{"compound": "BaYCuS3", "space_group": "P21/m", "method": "HSE06", "calculated Eg [eV]": 1.70}
{"compound": "Cs2Ac2USe6", "space_group": "C2/m", "method": "r²SCAN+rVV10", "electron density-of-states effective mass [m0]": 8.5, "CB effective density of states at 300 K [per cm³]": 6.2e+20, "energy offset of the next same-spin conduction band [eV]": 0.00, "spin splitting between the conduction band edges [eV]": 0.85, "hole effective mass [m0]": 6.2, "mdh* [m0]": 6.0}